formula; symmetry; method; average distance from In to its 7 nearest neighbors [Å]
KTlInF7; Amm2; DFT-HSE06; 2.147